Computed values

Within r2SCAN, an O atom (bonded to 2 Ga and 1 Zn; 3.58 Å from the defect) at an O vacancy holding two H (charge 0; as two H on metals; the missing O was bonded to 3 In and 1 Zn; nearest metals In at 2.1 Å, In at 2.3 Å, Zn at 2.3 Å, In at 2.4 Å and Zn at 2.9 Å) in amorphous InGaZnO4 (remark: such values missed their lab check; a learned potential made the glass; includes a lasting rearrangement of the glass) is found to have a nuclear quadrupole coupling constant C_Q of ¹⁷O of 3.94 MHz and an asymmetry parameter η of the electric field gradient tensor of 0.68.

Within r2SCAN, an O atom (bonded to 2 In and 1 Ga at 1.85 to 2.14 Å) in amorphous indium-gallium oxide (1:1 In:Ga) (defect-free, quenched sample 3) (remark: such values missed their lab check; a learned potential made the glass) is found to have a nuclear quadrupole coupling constant C_Q of ¹⁷O of 3.87 MHz and an asymmetry parameter η of the electric field gradient tensor of 0.67.

An O atom (bonded to 2 In and 2 Ga; 3.54 Å from the defect) at an O vacancy holding one H (charge -1; as H on metal; the missing O was bonded to 3 In and 1 Ga; nearest metals In at 2.1 Å, Ga at 2.2 Å, In at 2.5 Å, In at 2.7 Å and In at 3.7 Å) in amorphous indium-gallium oxide (3:1 In:Ga) was studied in r2SCAN (remark: such values missed their lab check; a learned potential made the glass; it may ionize in a larger cell; metals trap two of the electrons, and in HSE06 such forms are almost never as stable as charge +1; the sign means little, as η is near 1), where its nuclear quadrupole coupling constant C_Q of ¹⁷O equals -1.68 MHz and its asymmetry parameter η of the electric field gradient tensor equals 0.98.